First-principles data

Task: estimate the r²SCAN+rVV10+SOC result for zirconium adatom on free-standing monolayer hexagonal BN (remark: the conduction band edge is a weakly bound state; such values missed their lab check).
Answer: (2+/+) charge transition level below the CBM 6.84 eV and (+/0) charge transition level below the CBM 3.28 eV